Simulation summary

- C9H18F3O3STe2 [P-1]: r²SCAN+rVV10 average net Bader charge per C atom 0.14 e, average net Bader charge per H atom 0.03 e, average net Bader charge per O atom -1.40 e, average net Bader charge per Te atom 0.52 e, average net Bader charge per S atom 3.51 e, average net Bader charge per F atom -0.68 e
- ScKS4 [P4/nbm]: r2SCAN meta-GGA average net Bader charge per K atom 0.82 e, average net Bader charge per Sc atom 1.84 e, average net Bader charge per S atom -0.67 e
- Zn3PdSc6 [P2_1/m]: r2SCAN meta-GGA average net Bader charge per Sc atom 1.30 e, average net Bader charge per Pd atom -2.44 e, average net Bader charge per Zn atom -1.80 e
- Co(VO)2(PO4)2 [P21/c]: r²SCAN+U average net Bader charge per Co atom 1.49 e, average net Bader charge per V atom 2.24 e, average net Bader charge per P atom 3.90 e, average net Bader charge per O atom -1.38 e
- CrMo2W6 [Fmmm]: r2SCAN meta-GGA average net Bader charge per W atom -0.08 e, average net Bader charge per Mo atom 0.05 e, average net Bader charge per Cr atom 0.36 e
- NbPbRbSe4 [P2_1/m]: r²SCAN+rVV10 average net Bader charge per Rb atom 0.83 e, average net Bader charge per Pb atom 1.03 e, average net Bader charge per Nb atom 1.68 e, average net Bader charge per Se atom -0.88 e
- Bi2PbSe2S2 [R-3m]: r²SCAN+rVV10 average net Bader charge per Pb atom 1.05 e, average net Bader charge per Bi atom 1.17 e, average net Bader charge per Se atom -0.66 e, average net Bader charge per S atom -1.04 e
- AlZn3Cu4Ca2 [P-4m2]: r2SCAN meta-GGA average net Bader charge per Ca atom 1.41 e, average net Bader charge per Cu atom -0.77 e, average net Bader charge per Zn atom -0.26 e, average net Bader charge per Al atom 1.06 e
- In2Ni9Sc [R-3m]: r2SCAN meta-GGA average net Bader charge per Sc atom 1.67 e, average net Bader charge per Ni atom -0.31 e, average net Bader charge per In atom 0.55 e
- UTlBr4 [C2/c]: r²SCAN+U average net Bader charge per Tl atom 0.74 e, average net Bader charge per U atom 1.93 e, average net Bader charge per Br atom -0.67 e
- Ga3In9Bi4S24 [Pm]: r²SCAN+rVV10 average net Bader charge per Bi atom 1.36 e, average net Bader charge per In atom 1.43 e, average net Bader charge per Ga atom 1.32 e, average net Bader charge per S atom -0.93 e
- C12H8O2S [P2_1]: r²SCAN+rVV10 average net Bader charge per C atom 0.11 e, average net Bader charge per H atom 0.09 e, average net Bader charge per O atom -1.17 e, average net Bader charge per S atom 0.27 e
- Zr3Fe8Ir [R3m]: r2SCAN meta-GGA average net Bader charge per Zr atom 1.45 e, average net Bader charge per Fe atom -0.38 e, average net Bader charge per Ir atom -1.34 e
- Pt4SrBa2Sb3 [P-4m2]: r²SCAN+rVV10 average net Bader charge per Ba atom 1.30 e, average net Bader charge per Sr atom 1.29 e, average net Bader charge per Pt atom -1.06 e, average net Bader charge per Sb atom 0.12 e
- MnCu8Zn6 [R-3]: r2SCAN meta-GGA average net Bader charge per Mn atom 0.53 e, average net Bader charge per Cu atom -0.12 e, average net Bader charge per Zn atom 0.08 e
- BeTlNaF4 [P2_1/m]: r²SCAN+rVV10 average net Bader charge per Na atom 0.90 e, average net Bader charge per Tl atom 0.89 e, average net Bader charge per Be atom 1.77 e, average net Bader charge per F atom -0.89 e
- Bi3CuY5 [P-62m]: r²SCAN+rVV10 average net Bader charge per Y atom 1.39 e, average net Bader charge per Cu atom -1.34 e, average net Bader charge per Bi atom -1.87 e
- Rb2USb3O12 [R-3m]: r2SCAN meta-GGA average net Bader charge per Rb atom 0.92 e, average net Bader charge per U atom 3.05 e, average net Bader charge per Sb atom 3.14 e, average net Bader charge per O atom -1.19 e
- Cs5GeP3 [Pnma]: r²SCAN+rVV10 average net Bader charge per Cs atom 0.70 e, average net Bader charge per Ge atom 0.40 e, average net Bader charge per P atom -1.30 e
- ZnAg5Pd6 [Cmmm]: r2SCAN meta-GGA average net Bader charge per Pd atom -0.18 e, average net Bader charge per Ag atom 0.11 e, average net Bader charge per Zn atom 0.54 e
- LuPtSn [P-62m]: r2SCAN meta-GGA average net Bader charge per Lu atom 1.72 e, average net Bader charge per Pt atom -1.82 e, average net Bader charge per Sn atom 0.10 e
- Pd12CuAg3 [P4/mmm]: r2SCAN meta-GGA average net Bader charge per Pd atom -0.07 e, average net Bader charge per Cu atom 0.32 e, average net Bader charge per Ag atom 0.16 e
- Sn4Ti6Pa [R-3m]: r2SCAN meta-GGA average net Bader charge per Pa atom 1.34 e, average net Bader charge per Ti atom 0.82 e, average net Bader charge per Sn atom -1.57 e
- Zn2TcTi3 [P4/mmm]: r2SCAN meta-GGA average net Bader charge per Ti atom 1.21 e, average net Bader charge per Tc atom -1.54 e, average net Bader charge per Zn atom -1.04 e
- Zr3Te4 [C2/m]: r²SCAN+rVV10 average net Bader charge per Zr atom 1.46 e, average net Bader charge per Te atom -1.09 e
- Rh3MoV2 [P4/mmm]: r2SCAN meta-GGA average net Bader charge per V atom 1.03 e, average net Bader charge per Mo atom 0.66 e, average net Bader charge per Rh atom -0.91 e
- Sr2MgPt4Ge3 [P-4m2]: r2SCAN meta-GGA average net Bader charge per Sr atom 1.43 e, average net Bader charge per Mg atom 1.55 e, average net Bader charge per Pt atom -1.26 e, average net Bader charge per Ge atom 0.22 e
- Ca3NbPd12 [P4/mmm]: r2SCAN meta-GGA average net Bader charge per Ca atom 1.33 e, average net Bader charge per Nb atom 1.54 e, average net Bader charge per Pd atom -0.46 e
- Ta2Ca2O7 [Cmcm]: r2SCAN meta-GGA average net Bader charge per Ca atom 1.65 e, average net Bader charge per Ta atom 3.03 e, average net Bader charge per O atom -1.34 e
- Cu4YCa [Immm]: r2SCAN meta-GGA average net Bader charge per Ca atom 1.38 e, average net Bader charge per Y atom 1.69 e, average net Bader charge per Cu atom -0.77 e
- CrFeNiO4 [P4_122]: r²SCAN+U average net Bader charge per Ni atom 1.33 e, average net Bader charge per Fe atom 1.81 e, average net Bader charge per Cr atom 1.88 e, average net Bader charge per O atom -1.26 e
- CoCaSr [C2/m]: r²SCAN+rVV10 average net Bader charge per Sr atom 0.91 e, average net Bader charge per Ca atom 0.82 e, average net Bader charge per Co atom -1.73 e